DFT results

Calculations on PdGeS2Se (space group C2/m) with DFT (LDA) yield a hole mass (harmonic mean over directions) of 1.336 m_e.